{"formula": "Heusler ScNi2Al", "xc": "r²SCAN", "share of the positive part of the expansion at 300 K that modes with a negative Grüneisen parameter cancel, by r2SCAN [%]": 0.00, "mean linear thermal expansion at 300 K in the full quasi-harmonic approximation by r2SCAN [10⁻⁶/K]": 13.0}
{"formula": "Ca2Ti3O8", "sg": "No. 12", "xc": "HSEsol", "energy of formation [eV per atom]": -3.36}
{"formula": "NaLi2Pb3", "sg": "No. 191", "xc": "r²SCAN", "shear modulus [GPa]": 15, "Young's modulus [GPa]": 38}
{"formula": "Ta3Nb2B6", "sg": "No. 65", "xc": "r²SCAN", "net moment [μB per atom]": 0.00}